Calculated properties

Task: estimate the LC-ωPBE-D3(BJ)/SMD//B3LYP-D4 result for the aqueous cleavage of the Si-H bond of Si(OSiH3)2(SiH3)-H (a cluster model of silicon's native oxide) by acid hydrolysis with H3O⁺ (3 further explicit waters, etchant at 1 mol/L, direct path with no adduct) (remark: this method missed its lab check; probably too high, as the hydronium must stay beside the bond).
Answer: Gibbs energy barrier at 25 °C (largest rise from the reactants or any minimum reached first) 121.9 kJ/mol and log10 of the Eyring rate per bond in s⁻¹ (25 °C, 1 mol/L of etchant) -8.6

Task: estimate the r2SCAN-D4/SMD//B3LYP-D4 result for GeH2(OH)–SiH3 + H3O⁺(aq) (Ge–Si acid hydrolysis, SiGe cluster model) (with 3 extra water molecules treated explicitly, 1 mol L⁻¹ etchant, direct pathway involving no adduct) (remark: this method missed its lab check; probably too high, as the hydronium must stay beside the bond; ωB97M-V's barriers for Ge and SiGe are far above those from measured etch rates).
Answer: Gibbs energy barrier at 25 °C (largest rise from the reactants or any minimum reached first) 181.0 kJ/mol and log10 of the Eyring rate per bond in s⁻¹ (25 °C, 1 mol/L of etchant) -18.9

Task: estimate the r2SCAN-D4/SMD//B3LYP-D4 result for neutral Si–Ge bond hydrolysis in Si(GeH3)(OH)2–GeH3 (SiGe cluster model) in water (6 additional explicit water molecules, pure water, associative mechanism) (remark: this method missed its lab check; ωB97M-V's barriers for Ge and SiGe are far above those from measured etch rates).
Answer: Gibbs energy barrier at 25 °C (largest rise from the reactants or any minimum reached first) 57.0 kJ/mol and log10 of the Eyring rate per bond in s⁻¹ (25 °C, in pure water) 2.8

Task: estimate the ωB97M-V/SMD//B3LYP-D4 result for neutral Zn–Te bond hydrolysis in Zn(OH)(H2O)2–TeH (ZnTe cluster model) in water (hydrolyzed in pure water, 3 more waters included explicitly) (remark: this method missed its lab check; the vibrations don't confirm a saddle; the metal has fewer neighbors than in many solids, so may react far more easily than its film; the metal may hold too few waters; ωB97M-V's barriers on metals are below measured ones).
Answer: Gibbs energy barrier at 25 °C (largest rise from the reactants or any minimum reached first) 47.3 kJ/mol and log10 of the Eyring rate per bond in s⁻¹ (25 °C, in pure water) 4.5

Q: What does r2SCAN-D4/SMD//B3LYP-D4 give for the aqueous oxidation of the Si-Si bond of Si(OH)3-SiH2PH2 (a cluster model of phosphorus-doped silicon) by H2O2 (3 further explicit waters, etchant at 1 mol/L, an alternative to the lowest path found, multistep oxidation) (remark: this method missed its lab check)?
A: The Gibbs energy barrier at 25 °C (largest rise from the reactants or any minimum reached first) is 62.2 kJ/mol.

Q: What does PBE0-D3(BJ)/SMD//B3LYP-D4 give for the aqueous cleavage of the Si-C bond of Si(OH)2F-CH3 (a cluster model of a low-k organosilicate) by F⁻ with NH4⁺ (3 further explicit waters, etchant at 1 mol/L, its parts already together, associative path) (remark: this method missed its lab check)?
A: The Gibbs energy barrier at 25 °C (largest rise from the reactants or any minimum reached first) is 164.6 kJ/mol and the log10 of the Eyring rate per bond in s⁻¹ (25 °C, 1 mol/L of preassociated etchant) is -16.1.

Q: What does r2SCAN-D4/SMD//B3LYP-D4 give for hydrolysis of Si(OSiH3)3–OH (a cluster mimicking SiO2) at the Si–O bond promoted by H2SO4(aq) (with 3 extra water molecules treated explicitly, 1 mol L⁻¹ preassembled etchant, via an associative pathway) (remark: this method missed its lab check)?
A: The Gibbs energy barrier at 25 °C (largest rise from the reactants or any minimum reached first) is 75.6 kJ/mol and the log10 of the Eyring rate per bond in s⁻¹ (25 °C, 1 mol/L of preassociated etchant) is -0.5.

Task: estimate the DLPNO-CCSD(T)/CBS//B3LYP-D4 plus ωB97M-V/SMD solvation result for the aqueous cleavage of the Si-Si bond of SiH(SiH3)2-SiH3 (a cluster model of silicon) by F⁻ (3 further explicit waters, etchant at 1 mol/L, associative path) (remark: this method missed its lab check).
Answer: Gibbs energy barrier at 25 °C (largest rise from the reactants or any minimum reached first) 126.1 kJ/mol and log10 of the Eyring rate per bond in s⁻¹ (25 °C, 1 mol/L of etchant) -9.3

Q: What does r2SCAN-D4/SMD//B3LYP-D4 give for H3PO4-assisted hydrolysis of the Si-O bond in the Si(OH)3-OSi(CH3)3 cluster model of a silylated oxide or low-k film, in aqueous solution (1 M etchant, 3 more waters treated explicitly, associative channel) (remark: this method missed its lab check)?
A: The Gibbs energy barrier at 25 °C (largest rise from the reactants or any minimum reached first) is 76.3 kJ/mol and the log10 of the Eyring rate per bond in s⁻¹ (25 °C, 1 mol/L of etchant) is -0.6.

Task: estimate the PBE0-D3(BJ)/SMD//B3LYP-D4 result for the aqueous cleavage of the Si-O bond of Si(OH)3-OSiH3 (a cluster model of SiO2) by acid hydrolysis with H3O⁺ (4 further explicit waters, etchant at 1 mol/L, an alternative to the lowest path found, associative path) (remark: this method missed its lab check; probably too high, as the hydronium must stay beside the bond).
Answer: Gibbs energy barrier at 25 °C (largest rise from the reactants or any minimum reached first) 89.7 kJ/mol

Task: estimate the r2SCAN-D4/SMD//B3LYP-D4 result for the aqueous SiF3-OSi(OH)3 + H3PO4 reaction (Si–O cleavage, SiO2 cluster model) (2 additional explicit water molecules, 1 M etchant, associative pathway, not the lowest path found) (remark: this method missed its lab check).
Answer: Gibbs energy barrier at 25 °C (largest rise from the reactants or any minimum reached first) 54.5 kJ/mol

Q: What does LC-ωPBE-D3(BJ)/SMD//B3LYP-D4 give for F⁻-induced Si–O bond scission of Si(OH)3-OH in water (1 M etchant, 4 more waters treated explicitly, associative channel) (remark: this method missed its lab check)?
A: The Gibbs energy barrier at 25 °C (largest rise from the reactants or any minimum reached first) is 80.4 kJ/mol and the log10 of the Eyring rate per bond in s⁻¹ (25 °C, 1 mol/L of etchant) is -1.3.

Task: estimate the ωB97M-V/C-PCM//B3LYP-D4 result for the aqueous cleavage of the Si-Sb bond of SiF3-SbH2 (a cluster model of antimony-doped silicon) by HF (1 M etchant, 3 more waters treated explicitly, associative channel) (remark: this method missed its lab check).
Answer: Gibbs energy barrier at 25 °C (largest rise from the reactants or any minimum reached first) 67.9 kJ/mol and log10 of the Eyring rate per bond in s⁻¹ (25 °C, 1 mol/L of etchant) 0.9

Task: estimate the ωB97M-V/C-PCM//B3LYP-D4 result for the aqueous cleavage of the Hf-O bond of Hf(OH)3-OHf(OH)3 (a cluster model of HfO2) by HF2⁻ (4 further explicit waters, etchant at 1 mol/L, an alternative to the lowest path found, a path on which the metal first binds the new group) (remark: this method missed its lab check; the metal has fewer neighbors than in many solids, so may react far more easily than its film; the metal may hold too few waters; ωB97M-V's barriers on metals are below measured ones; forms with a further bridge, which can be much lower, were left out).
Answer: Gibbs energy barrier at 25 °C (largest rise from the reactants or any minimum reached first) 49.4 kJ/mol

Task: estimate the LC-ωPBE-D3(BJ)/SMD//B3LYP-D4 result for the aqueous cleavage of the Si-Si bond of SiF3-SiH2F (a cluster model of silicon) by HF (3 further explicit waters, etchant at 1 mol/L, associative path) (remark: this method missed its lab check).
Answer: Gibbs energy barrier at 25 °C (largest rise from the reactants or any minimum reached first, even off the path) 112.3 kJ/mol and log10 of the Eyring rate per bond in s⁻¹ (25 °C, 1 mol/L of etchant) -6.9

Q: What does ωB97M-V/C-PCM//B3LYP-D4 give for HO2⁻-mediated Si–H bond oxidation of the Si model cluster SiH(SiH3)F–H in water (3 additional explicit water molecules, 1 M etchant, stepwise oxidation) (remark: this method missed its lab check; probably too high, as this functional overestimates saddles with a long O-O bond)?
A: The Gibbs energy barrier at 25 °C (largest rise from the reactants or any minimum reached first) is 78.1 kJ/mol and the log10 of the Eyring rate per bond in s⁻¹ (25 °C, 1 mol/L of etchant) is -0.9.